First-principles data

Compound  Space group  System  Method  Result
SbPO4 (antimony orthophosphate)  P21/m  sheet, layer count 1  PBEsol+D3(BJ)  electron affinity 2.13 eV
(010)-oriented ordered MnP0.5As0.5 surface  Pmc21  film thickness 5.9 Å  AM05  work function 3.39 eV